c-BN, B self-interstitial (B_i), q = 0, C2v
functional: PBEsol at r²SCAN's lattice
d(B–N) at the defect: 1.283 angstrom

wurtzite AlN in P6_3mc, no. 186, B dopant on an Al site complexed with a Ca dopant on an Al site (B_Al–Ca_Al), C1 geometry, q = +1
functional: HSE06 at r²SCAN's lattice
defect bond length d_B-N (shortest): 1.442 angstrom

MgO in Fm-3m, no. 225, B dopant on a Mg site complexed with a N dopant on an O site (B_Mg–N_O), charge state -2, C_4v symmetry
functional: RPBE at r²SCAN's lattice
d(B–N) at the defect: 1.354 angstrom